First-principles data

| Compound | Space group | Case | Theory | Result |
|---|---|---|---|---|
| 2H-AlCuO2 | P63/mmc, #194 | +2.4% biaxial strain parallel to (0001), zero out-of-plane strain | r2SCAN meta-GGA | ΔE vs. the undeformed cell 13.45 meV atom⁻¹; avg. in-plane stress (+ = tension) 8.604 GPa |
| TaSbO5 | I4mm, #107 | - | r2SCAN meta-GGA | volume 18.4 Å³/atom |